{"compound": "TiPd4Al5 intermetallic", "space_group": "No. 123", "method": "r²SCAN", "Fermi-level density of states [per eV per atom]": 0.34}
{"compound": "Ag3IrI2F6", "space_group": "No. 12", "method": "r²SCAN", "formation energy [eV per atom]": -1.19}
{"compound": "ClO2F", "space_group": "No. 9", "method": "HSE", "computed energy gap [eV]": 5.28}
{"compound": "Ag2RhF6 (silver rhodium fluoride)", "space_group": "No. 136", "method": "r²SCAN", "Ag atomic magnetic moment μ(Ag) [μ_B]": 0.14, "Rh atomic magnetic moment μ(Rh) [μ_B]": 0.37}
{"compound": "spodiosite-type Ca2(AsO4)Cl", "method": "r²SCAN", "size of the Cl NMR quadrupolar coupling CQ [MHz]": 9.15, "highest pure quadrupole resonance frequency of chlorine [MHz]": 4.62}
{"compound": "LiCaPdF6 (lithium calcium palladium fluoride)", "space_group": "No. 102", "method": "r²SCAN", "per-atom electron population of the occupied Pd(4d) states": 7.9, "mean energy of the filled palladium 4d states measured from the valence band edge [eV]": -3.05, "per-atom electron population of the occupied F(2p) states": 5.7, "mean energy of the filled fluorine 2p states measured from the valence band edge [eV]": -3.71}
{"compound": "YNiGa3Ge (yttrium nickel gallium germanide)", "space_group": "No. 107", "method": "r²SCAN", "average volume per atom [Å3/atom]": 17.3}
{"compound": "Y2Mg3Au2 intermetallic", "space_group": "No. 12", "method": "r²SCAN", "optical absorption per unit volume of a small spherical particle in water between 400 and 700 nm [μm²/μm³]": 25, "optical absorption per unit volume of a small spherical particle in water between 700 and 1350 nm [μm²/μm³]": 5.3}
{"compound": "CsKCoCl4", "space_group": "P21/m", "method": "r2SCAN+U+rVV10 shifted to the HSE06 gap", "real part of the refractive index at 589 nm with the electric field 37° off the a axis": 1.67, "refractive index at 589 nm for light polarized along b": 1.67, "principal refractive index at 589 nm (axis inclined 14° to c)": 1.68}
{"compound": "PbLaPaO2", "space_group": "I4mm", "method": "r²SCAN", "per-atom electron population of the occupied O(2p) states": 4.6, "mean energy of the filled oxygen 2p states measured from the Fermi level [eV]": -5.91}
{"compound": "KYCuSe3 (potassium yttrium copper selenide)", "space_group": "No. 11", "method": "r2SCAN+rVV10", "first-neighbor distance r(Cu–Se) [angstrom]": 2.41, "first-neighbor distance r(Y–Se) [angstrom]": 2.83, "first-neighbor distance r(K–Se) [angstrom]": 3.27}
{"compound": "C9H10NO9Sm", "space_group": "No. 2", "method": "r2SCAN+rVV10", "bulk modulus [GPa]": 18}
{"compound": "Sr2CrCl6 (strontium chromium chloride)", "space_group": "No. 14", "method": "r2SCAN+U+rVV10", "Nv at 300 K [cm^-3]": 6.7e+20, "E(VB) − E(VB−1) in the spin channel of the valence-band maximum [eV]": 0.00, "magnitude of the VBM offset between spin channels [eV]": 2.42}
{"compound": "Sr2AgZrSe5 (strontium silver zirconium selenide)", "space_group": "No. 36", "method": "r2SCAN+rVV10", "formation energy [eV per atom]": -1.54}
{"compound": "LaPt4Au", "space_group": "F-43m", "method": "r²SCAN", "absorptive part of the interband relative permittivity at 0.5 eV": 37, "absorptive part of the interband relative permittivity at 0.75 eV": 31, "absorptive part of the interband relative permittivity at 1 eV": 35, "absorptive part of the interband relative permittivity at 1.25 eV": 28, "absorptive part of the interband relative permittivity at 1.5 eV": 21, "absorptive part of the interband relative permittivity at 2 eV": 16}
{"compound": "Pd6Cu5Zn intermetallic", "space_group": "No. 65", "method": "r²SCAN", "resistivity–mean free path product along the worst axis [×10⁻¹⁶ Ω m²]": 13.4}
{"compound": "Tl2EuP4O12", "space_group": "I-4", "method": "r²SCAN", "hull distance [meV atom⁻¹]": 3, "energy of cohesion [eV per atom]": 5.18, "theoretical density [g/cm^3]": 4.95, "formation energy with SOC [eV per atom]": -2.315}
{"compound": "PbCd3Cl8", "space_group": "R-3m", "method": "r2SCAN+rVV10", "computed minimum direct band gap with spin-orbit coupling [eV]": 4.02}
{"compound": "CaAlIrO6 (calcium aluminum iridium oxide)", "space_group": "No. 163", "method": "r²SCAN", "per-atom electron population of the occupied Al(3p) states": 0.6, "mean energy of the filled aluminum 3p states measured from the Fermi level [eV]": -4.55, "per-atom electron population of the occupied Ir(5d) states": 5.9, "mean energy of the filled iridium 5d states measured from the Fermi level [eV]": -5.55, "per-atom electron population of the occupied O(2p) states": 4.9, "mean energy of the filled oxygen 2p states measured from the Fermi level [eV]": -3.08}
{"compound": "C10H18O4", "space_group": "No. 2", "method": "r2SCAN+rVV10", "formation energy [eV per atom]": -0.37}
{"compound": "Sr3CeTi4O12", "space_group": "Pm", "method": "r2SCAN+U", "per-atom electron population of the occupied O(2p) states": 5.0, "mean energy of the filled oxygen 2p states measured from the Fermi level [eV]": -5.31}
{"compound": "Ca4Au3In", "space_group": "Pmm2", "method": "r²SCAN", "per-atom electron population of the occupied Au(5d) states": 9.8, "mean energy of the filled gold 5d states measured from the Fermi level [eV]": -4.75, "per-atom electron population of the occupied In(5s) states": 1.6, "mean energy of the filled indium 5s states measured from the Fermi level [eV]": -5.42, "per-atom electron population of the occupied In(5p) states": 3.0, "mean energy of the filled indium 5p states measured from the Fermi level [eV]": -1.71}
{"compound": "Ce4TiO4S4", "space_group": "No. 12", "method": "HSE", "computed energy gap [eV]": 0.75}
{"compound": "TiNb2Ga intermetallic", "space_group": "No. 123", "method": "r²SCAN", "resistivity–mean free path product along the worst axis [×10⁻¹⁶ Ω m²]": 13.7}